Q: What does HSE06 hybrid DFT give for Mg₈ScPt₆ (#148) (remark: doubtful: it includes the strain energy of another functional's geometry)?
A: The E_form is -0.85 eV per atom.